Calculated properties

r²SCAN+U+rVV10 run on hohmannite (Fe₂O(SO₄)₂·8H₂O) (P1̄) finished: ΔH_f = -1.3 eV per atom